Computed values

compound & symmetry & case & functional & remark & result \\
\hline
MoOCl4(ads) → MoOCl3(ads) + Cl(ads) on Mo(110) at an O precoverage of 5.3 nm⁻² & - & supercell area of 1.12 nm² & RPBE//rev-vdW-DF2 & this method puts whole depositions too far uphill; the layer rearranges into a higher form than its reference, and a lower one may exist; an adsorbed state may be short-lived; it may split as it lands & reaction energy E_rxn, non-interacting separate adsorbates -0.77 eV \\
gas-phase dissociative electron attachment e⁻ + AlMe3(CO) → AlMe3⁻ + CO & - & - & ωB97M-V//ωB97X-D3(BJ) & not checked against measurements & thermochemical onset at 0 K 0.46 eV \\
Ge dissolved interstitially in amorphous silicon nitride SiN:H with 20% H & - & averaged over cells with only the lowest-energy site of each counted & DD-PBE0 on r2SCAN geometries & not checked against measurements; the glass is a bond-switching model; the guest binds to a flaw of the glass in some cells; a charge between them is left out, as it didn't stay on the guest & (4+/2+) thermodynamic transition level above the valence band edge 0.53 eV \\
H-transfer step from adsorbed H2O to the Rh(111) surface, H2O* → OH* + H* & - & - & RPBE//rev-vdW-DF2 & not checked against measurements & reaction energy E_rxn, non-interacting separate adsorbates 0.24 eV \\
bond scission in SiH2N(C(CH3)(NCH(CH3)2))(CH(CH3)2)* giving iPr-amd* + SiH2* on NiSi(111) with mixed Ni/Si termination & - & iPr-amd: N,N'-diisopropylacetamidinate & optB88-vdW//rev-vdW-DF2 & not checked against measurements & reaction energy E_rxn, non-interacting separate adsorbates -0.41 eV \\
otherwise H-terminated Si(001)-(2×1) & - & reaction SiH3* → SiH* + H2(g) (elimination from an adsorbed fragment; the group's H leaves with one of its own H atoms) at the two atoms of one dimer (Si-SiH3 and Si-H), 2.36 nm² supercell & RPBE//r2SCAN+rVV10 & not checked against measurements & reaction energy ΔE_r to the isolated products 1.84 eV; energy change of reaction up to the adsorbed products 1.87 eV; energy needed to release the adsorbed product into the gas phase -0.03 eV \\
V_O defect in amorphous In-Zn oxide, In/Zn = 5/1 & - & sample #5 (174 atoms), Fermi level at the CBM, relative to ½O2 & DD-PBE0 & a learned potential made the glass; not checked against measurements; corrected for the glass's own relaxation & formation energy of the most stable site plus percolation barrier for migration, charge +2 2.68 eV \\
4-layer stack of BN in Ab Ba Ac Ca stacking & - & registry given bottom first, anions in caps & rev-vdW-DF2 with spin-orbit coupling & not checked against measurements & E_VBM − E_vac (top-side vacuum, k at 0.95 of Γ→K) -5.897 eV; VBM weight on layer 1 from the bottom 63 %; VBM weight on layer 2 from the bottom 37 %; VBM weight on layer 3 from the bottom 1 %; VBM weight on layer 4 from the bottom 0.00 %; M-point conduction-band minimum (CBM) measured from the upper-surface vacuum level -1.730 eV \\
β-Si3N4(0001) terminated with 6.0 NH2/nm² and 6.0 NH/nm² & - & etch step (*N)2(*NH)Si(NH2) + COF2(g) → (*N)2(*NH)SiF + NH2(COF)(g) (COF2 replacing NH2), 1.50 nm² supercell & r2SCAN+rVV10 & - & Si-F distance of the newly formed bond in the product 1.61 angstrom \\
an interstitial N2 molecule in amorphous InGaZnO4 of low density (5.53 g/cm³) & - & at a site beside a void where it rests at charge 0 as an N2 molecule, with N bonded to no metal, and N bonded to no metal, Fermi level at the conduction band minimum, against N2 gas & HISS & a learned potential made the glass; not checked against measurements; without dispersion; one site in one model & charged-state formation energy (q = 0) 0.53 eV \\
aniline adsorbed on clean Ir(111) & - & non-dissociative adsorption, θ = 0.98 nm⁻² & r2SCAN+rVV10 & this method missed its lab check & E_slab+ads − E_slab − E_ads,free -2.90 eV \\
alpha-AlF3 (01-12), 5-fold coordinated site & - & reaction Al(NH2)3* → Al vacancy + Al(NH2)3(g) at a top Al atom (originally bonded to 5 F), 1.92 nm² supercell & ωB97M-V//r2SCAN+rVV10 & not checked against measurements; a state may be metastable & energy change on desorption of the etch product 5.65 eV \\
the aqueous cleavage of the Si-N bond of SiF3-NHSiH3 (a cluster model of silicon nitride) by F⁻ & - & 3 further explicit waters, etchant at 1 mol/L, associative path & LC-ωPBE-D3(BJ)/SMD//B3LYP-D4 & this method missed its lab check & relative Gibbs energy of the pre-reactive complex (25 °C, separated reactants as zero) 23.7 kJ/mol; relative free energy ΔG of the adduct IM1 at 25 °C (separated reactants taken as zero) -26.6 kJ/mol; Gibbs energy of the Si–O bond-forming transition state (TS2) at 25 °C measured from the reactants at infinite separation 10.6 kJ/mol; second-intermediate free energy referenced to the free reactants (adduct, 25 °C) 5.7 kJ/mol; Gibbs energy ΔG of transition state 3 (involving 2 hydrogen transfers) at 25 °C referenced to the reactants at infinite separation 18.3 kJ/mol; Gibbs energy of the third reaction intermediate (adduct) minus the summed Gibbs energies of the individual reactants at 25 °C -48.1 kJ/mol \\
reaction Ru(MeCp)* + O* → Ru* + cyclo[C(CH3)(O)CHCHCHCH]* on Ru(0001) & - & - & harmonic transition-state theory on r2SCAN+rVV10//rev-vdW-DF2 & the same calculation in rev-vdW-DF2 missed its lab check on barriers; only an estimate, as no saddle converged & log10 of the forward rate constant in site⁻¹ s⁻¹ at 200 °C and unit coverages -6.7; log10 of the forward rate constant in site⁻¹ s⁻¹ at 300 °C and unit coverages -3.6; log10 of the forward rate constant in site⁻¹ s⁻¹ at 400 °C and unit coverages -1.5; log10 of the reverse rate constant in s⁻¹ at 300 °C, per site at unit coverages 11.2 \\
CO adspecies on the Al termination of RuAl(100) & - & - & r2SCAN+rVV10//rev-vdW-DF2 & the same calculation in rev-vdW-DF2 missed its lab check on binding energies & harmonic Gibbs free energy of adsorption at 10 Pa and 200 °C 0.24 eV; harmonic Gibbs free energy of adsorption at 10 Pa and 300 °C 0.46 eV; harmonic Gibbs free energy of adsorption at 10 Pa and 400 °C 0.67 eV \\
gas-phase dissociative ionization e⁻ + GeCl3(NEt2) → GeCl2(NEt2) + Cl⁺ + 2 e⁻ & - & - & PBE0-D3(BJ)//ωB97X-D3(BJ) & not checked against measurements & thermochemical onset at 0 K 16.66 eV \\
gaseous Mo(EtCp)(CO)(NO) & - & name: carbonyl(ethylcyclopentadienyl)(nitrosyl)molybdenum & ωB97M-V without VV10//ωB97X-D3(BJ) & - & electric dipole moment 3.94 D \\
Si-doped t-HfO2 (P42/nmc, 6.25% Si on cation sites) & - & coherent with the (111) plane of the polar phase at -2% biaxial strain, in its own most stable orientation, one SQS supercell (Hf30Si2O64) & r2SCAN & the same calculation in r2SCAN+rVV10 missed its lab check; the tetragonal cell is distorted, and is tetragonal only on average & mean static k value at fixed strain 28.4; static relative permittivity perpendicular to the film plane, strain held fixed, 4-fold axis inclined about 55° to the normal 21.0; lowest principal low-frequency permittivity at constant strain, electronic plus ionic 18.3; ε_2^S (static, ε_1^S ≤ ε_2^S ≤ ε_3^S, principal values) 21.6; largest principal static relative permittivity ε^S 45.4 \\
the gas-phase dissociative ionization e⁻ + RuHCl2 → RuCl2⁺ + H + 2 e⁻ & - & - & B2GP-PLYP-D3(BJ)//ωB97X-D3(BJ) & not checked against measurements & thermochemical onset at 0 K 11.87 eV \\
surface-bound Mo(NH2)(HI) on (001)-oriented, Mo/N-terminated beta-phase Mo2N & - & - & r2SCAN+rVV10//rev-vdW-DF2 & the same calculation in rev-vdW-DF2 missed its lab check & formation energy relative to Mo(s), HI(g), NH3(g) and H2(g) -0.48 eV \\
dissociative electron attachment to gas-phase SiCl(NH2)2 yielding Cl⁻ and Si(NH2)2 & - & - & PBE0-D3(BJ)//ωB97X-D3(BJ) & not checked against measurements & thermochemical onset at 0 K -0.61 eV \\
initially bare, fully dehydroxylated (siloxane-bridged) α-quartz SiO2(0001) after loss of 2.8 O/nm² and uptake of 2 Cl per O lost & - & reaction O(surface) + Cl2(g) → 2 Cl(surface) + 1/2 O2(g), 1.44 nm² supercell & HSE06//r2SCAN+rVV10 & not checked against measurements; a rebuilt layer, which a real surface needn't reach & mean ΔE_rxn from zero up to this coverage 1.04 eV \\
low-k organosilicate glass (SiCOH) with a 2:3 CH3:Si ratio (Si27C18O45H54 supercell) & - & reaction Si-O + H2S → Si-SH + H-O of one molecule with one Si-O bond, one bond chosen for a low TS, 1.63 Å long, coordination 3 O + 1 C at the attacked Si and 2 Si at the leaving O, angle at that O 140° & rev-vdW-DF2 on r2SCAN+rVV10 geometries & not checked against measurements; the glass is a bond-switching model & reactant complex energy with respect to the isolated molecule and the empty glass -0.34 eV \\
clean Cu(111) vs. amorphous HfO2 with 6.7 OH/nm² & - & initial uptake of tetrakis(tert-butoxo)hafnium with no inhibitor, under 10 Pa of precursor & transition-state theory on optB88-vdW//r2SCAN+rVV10 (no better than guessing on published processes) & r2SCAN+rVV10 missed its lab check on sticking probabilities; first steps on ideal surfaces, not a film's selectivity; one patch of a glass that a learned potential made; this approach missed its lab check on selectivity & decadic logarithm of the uptake rate ratio r(Cu(111))/r(HfO2) at 150 °C -0.5 \\
monoclinic ZrO2 & P21/c & Fe_Zr defect, charge +1, spin 5/2, about C1 symmetry, nucleus: Zr with 7 O at 2.04 to 2.29 Å, 3.15 Å from the atom with the most spin & DD-PBE0 on HSE06 geometries & - & ∫(ρ↑ − ρ↓) dV over the atom's Voronoi cell 0.000 electrons \\
CH2CNCH2* on Al/Rh-terminated RhAl(110) & - & - & RPBE//rev-vdW-DF2 & the same calculation in rev-vdW-DF2 missed its lab check & formation energy E_f with respect to gaseous CH4, NH3 and H2 5.35 eV \\
(100) germanium with a 2×1 dimer reconstruction and every dimer atom singly H-terminated & - & etch step (*Ge)2(*GeH)GeH + HBr(g) → (*Ge)2(*GeH)GeBr + H2(g) (HBr replacing H), cell area 1.28 nm² & r2SCAN+rVV10 & its k-points omit Γ, so the gap may be too wide & highest occupied level of the slab relative to the vacuum level before reaction -4.92 eV; E_LUMO (slab, before reaction, vs. vacuum) -3.54 eV; highest occupied energy level of the slab relative to vacuum after the reaction step and removal of any gaseous product -5.21 eV \\
gas-phase reaction SiH3CH2CHCH2 → CH3CHCH2 + SiH2 & - & - & optB88-vdW//PBE0-D3(BJ) & not checked against measurements & reaction enthalpy at 298 K 220.7 kJ/mol \\
Sn-substituted anatase TiO2 (6 Sn on Ti sites per 8 formula units) & - & one special quasirandom structure, stress-free & r2SCAN+rVV10 & this method missed its lab check; these methods wrongly put other TiO2 phases below rutile & energy difference ΔE relative to the rutile structure 206.5 meV per formula unit \\
wurtzite GaN & P63mc & B on Ga's site, net spin 1 μB at charge +1 and 0 μB at charge 0 & r2SCAN & one charge would lose its carrier to a band; this method missed its lab check & (+/0) thermodynamic transition level above the valence band edge -0.40 eV; (+/0) thermodynamic transition level below the conduction band edge 2.77 eV \\
gas-phase dissociative electron attachment e⁻ + HfH(NMe2)2 → HfH(NMe2) + NMe2⁻ & - & - & ωB97M-V//ωB97X-D3(BJ) & not checked against measurements; the spin-orbit correction may lower a closed shell slightly too much & thermochemical onset at 0 K 3.47 eV \\
one Co atom on a free-standing octahedral (1T) ZrS2 monolayer missing one S atom from the upper face and a nearest S atom from the lower face & - & - & HSE06+rVV10 on r2SCAN+rVV10 geometries & not checked against measurements; the empty opening is metastable & trans-sheet penetration energy barrier measured from the as-landed position 1.42 eV \\